First-principles data

r2SCAN meta-GGA run on orthorhombic AuTa (Cmcm) (remark: without LO-TO splitting) finished: highest phonon wavenumber at q = 0 (without LO–TO splitting) = 176 cm-1
SevenNet-l3i5 (machine-learned potential) run on rhombohedral AsB₂KO₆ (R-3) (remark: without LO-TO splitting) finished: highest phonon wavenumber at q = 0 (without LO–TO splitting) = 1171 cm-1
vdW-DF-cx run on tetragonal ordered Rb₂S₀.₅Se₀.₅ (P4/mmm), biaxial ε∥ = +0.5%, (001) plane (remark: without LO-TO splitting) finished: highest phonon wavenumber at q = 0 (without LO–TO splitting) = 167 cm-1
MACE-MPA-0 (machine-learned potential) run on orthorhombic AsGa₂InN₂ (Imm2), biaxial ε∥ = +0.75%, (001) plane (remark: doubtful: it relaxed to a cell whose proportions differ from the given one's by over 8%; without LO-TO splitting) finished: highest phonon wavenumber at q = 0 (without LO–TO splitting) = 442 cm-1